Computed values

1. LaIrAl₅ intermetallic (space group P4/mmm, #123): PBEsol (remark: without LO-TO splitting) highest zone-center phonon 366 cm-1